Simulation summary

r²SCAN+rVV10 predicts that Cs3Zn2F7 (space group I4/mmm) has a theoretical density of 5.45 g/cm³, an energy above the convex hull of competing phases of 12 meV/atom and a cohesive energy of 3.86 eV per atom. GGA-PBE predicts that Ba2P2O7 (space group C2/m) has a theoretical density of 3.95 g/cm³, an energy above the convex hull of competing phases of 92 meV/atom and a cohesive energy of 5.65 eV per atom. Experimentally, Ba2P2O7 (phase not stated) has a density of 3.9 g/cm³ (listed as specific gravity). r²SCAN+rVV10 gives Rb2Na3IO6 (space group C2/m) a theoretical density of 4.33 g/cm³, an energy above the convex hull of competing phases of 21 meV/atom and a cohesive energy of 3.40 eV per atom. r²SCAN+rVV10 predicts that CsCoTiO4 (space group Pmmn) has a theoretical density of 5.04 g/cm³ and a cohesive energy of 5.51 eV per atom. r²SCAN+U gives FeVO4 (space group I41md) a theoretical density of 4.69 g/cm³ and an energy above the convex hull of competing phases of 88 meV/atom. Experimentally, FeVO4 (P-1) has a density of 3.68 g/cm³. GGA-PBE predicts that BaPd2As2 (space group P4/mmm) has a theoretical density of 7.39 g/cm³, an energy above the convex hull of competing phases of 16 meV/atom, a cohesive energy of 3.82 eV per atom and an electronic DOS g(E_F) of 0.35 per eV per atom. r²SCAN gives TlBa2CoO5 (space group P4/mmm) a theoretical density of 7.45 g/cm³, an energy above the convex hull of competing phases of 117 meV/atom and a cohesive energy of 4.62 eV per atom. r²SCAN+rVV10 gives SrYbHf2O6 (space group R3) a theoretical density of 8.93 g/cm³, an energy above the convex hull of competing phases of 29 meV/atom and a cohesive energy of 7.15 eV per atom.